Calculated properties

r²SCAN+U run on Dy5Mo2O12 (space group C2, monoclinic) finished: electron DOS mass mde = 2.7 m_0, effective density of states for electrons at T = 300 K = 1.1e+20 cm⁻³, CB1–CB2 separation within the CBM spin channel = 0.12 eV, effective mass of a hole (m*h) = 28 m_0, valence band DOS mass = 13 m_0, NV (300 K) = 1.2e+21 cm⁻³
r²SCAN run on Na3LiU3S8 (space group R-3m, rhombohedral) finished: electron DOS mass mde = 7.9 m_0, effective density of states for electrons at T = 300 K = 5.6e+20 cm⁻³, CB1–CB2 separation within the CBM spin channel = 0.00 eV, separation between Ec↑ and Ec↓ = 0.86 eV, effective mass of a hole (m*h) = 5.8 m_0, valence band DOS mass = 6.9 m_0
r²SCAN+U run on GdCrSO6 (space group P-31c, trigonal) finished: electron DOS mass mde = 9.0 m_0, effective density of states for electrons at T = 300 K = 6.8e+20 cm⁻³, CB1–CB2 separation within the CBM spin channel = 0.00 eV, effective mass of a hole (m*h) = 17 m_0, valence band DOS mass = 15 m_0, NV (300 K) = 1.4e+21 cm⁻³
r²SCAN run on Ca2Mg(BO3)2 (space group R-3m) finished: electron DOS mass mde = 0.63 m_0, effective density of states for electrons at T = 300 K = 1.3e+19 cm⁻³, E_CB2 − E_CB1 = 0.57 eV, effective mass of a hole (m*h) = 1.2 m_0, valence band DOS mass = 1.6 m_0, NV (300 K) = 4.9e+19 cm⁻³
r²SCAN+rVV10 run on K2NiVS4 (space group Fddd, orthorhombic) finished: electron DOS mass mde = 7.0 m_0, effective density of states for electrons at T = 300 K = 4.7e+20 cm⁻³, CB1–CB2 separation within the CBM spin channel = 0.58 eV, effective mass of a hole (m*h) = 5.9 m_0, valence band DOS mass = 8.3 m_0, NV (300 K) = 6e+20 cm⁻³
r²SCAN run on LaBiV2O8 (space group I-4m2, tetragonal) finished: electron DOS mass mde = 2.9 m_0, effective density of states for electrons at T = 300 K = 1.3e+20 cm⁻³, E_CB2 − E_CB1 = 0.27 eV, effective mass of a hole (m*h) = 1.8 m_0, valence band DOS mass = 3.1 m_0, NV (300 K) = 1.4e+20 cm⁻³
r²SCAN run on LaBiO4 (space group C2/c, monoclinic) finished: electron DOS mass mde = 0.45 m_0, effective density of states for electrons at T = 300 K = 7.6e+18 cm⁻³, E_CB2 − E_CB1 = 1.05 eV, effective mass of a hole (m*h) = 3.7 m_0, valence band DOS mass = 5.9 m_0, NV (300 K) = 3.6e+20 cm⁻³
r²SCAN+U run on FeSc2TiO6 (space group P1) finished: electron DOS mass mde = 9.4 m_0, effective density of states for electrons at T = 300 K = 7.3e+20 cm⁻³, CB1–CB2 separation within the CBM spin channel = 0.01 eV, effective mass of a hole (m*h) = 18 m_0, valence band DOS mass = 20 m_0, NV (300 K) = 2.3e+21 cm⁻³
r²SCAN+rVV10 run on CsRb2Tl3Cl6 (space group C2/m, monoclinic) finished: electron DOS mass mde = 0.50 m_0, effective density of states for electrons at T = 300 K = 8.9e+18 cm⁻³, E_CB2 − E_CB1 = 0.61 eV, effective mass of a hole (m*h) = 2.4 m_0, valence band DOS mass = 3.5 m_0, NV (300 K) = 1.7e+20 cm⁻³
r²SCAN+rVV10 run on Fr2(OH)Cl (space group P21/m, monoclinic) finished: electron DOS mass mde = 0.33 m_0, effective density of states for electrons at T = 300 K = 4.7e+18 cm⁻³, E_CB2 − E_CB1 = 0.93 eV, effective mass of a hole (m*h) = 4.9 m_0, valence band DOS mass = 11 m_0, NV (300 K) = 8.8e+20 cm⁻³
r²SCAN+rVV10 run on FrRb2Sb (space group Fm-3m) finished: electron DOS mass mde = 0.14 m_0, effective density of states for electrons at T = 300 K = 1.3e+18 cm⁻³, E_CB2 − E_CB1 = 0.91 eV, effective mass of a hole (m*h) = 1.0 m_0, valence band DOS mass = 5.5 m_0, NV (300 K) = 3.2e+20 cm⁻³
r²SCAN+U run on NiAu2GeO4 (space group P2/m, monoclinic) finished: electron DOS mass mde = 0.57 m_0, effective density of states for electrons at T = 300 K = 1.1e+19 cm⁻³, CB1–CB2 separation within the CBM spin channel = 1.37 eV, effective mass of a hole (m*h) = 0.64 m_0, valence band DOS mass = 0.89 m_0, NV (300 K) = 2.1e+19 cm⁻³
r²SCAN run on GdBi2O4Br (space group P4/mmm, tetragonal) finished: electron DOS mass mde = 0.29 m_0, effective density of states for electrons at T = 300 K = 3.9e+18 cm⁻³, CB1–CB2 separation within the CBM spin channel = 2.02 eV, effective mass of a hole (m*h) = 1.1 m_0, valence band DOS mass = 2.0 m_0, NV (300 K) = 7.3e+19 cm⁻³
r²SCAN run on Rb3As5O9 (space group P31m, trigonal) finished: electron DOS mass mde = 0.72 m_0, effective density of states for electrons at T = 300 K = 1.5e+19 cm⁻³, E_CB2 − E_CB1 = 0.88 eV, effective mass of a hole (m*h) = 5.4 m_0, valence band DOS mass = 9.1 m_0, NV (300 K) = 6.9e+20 cm⁻³
r²SCAN+U+rVV10 run on Zn2MnCl6 (space group C2/c, monoclinic) finished: electron DOS mass mde = 0.49 m_0, effective density of states for electrons at T = 300 K = 8.5e+18 cm⁻³, CB1–CB2 separation within the CBM spin channel = 0.42 eV, effective mass of a hole (m*h) = 8.4 m_0, valence band DOS mass = 7.9 m_0, NV (300 K) = 5.6e+20 cm⁻³
r²SCAN+rVV10 run on N2O4 (space group P-1) finished: electron DOS mass mde = 5.7 m_0, effective density of states for electrons at T = 300 K = 3.4e+20 cm⁻³, E_CB2 − E_CB1 = 0.84 eV, effective mass of a hole (m*h) = 1.6 m_0, valence band DOS mass = 5.8 m_0, NV (300 K) = 3.5e+20 cm⁻³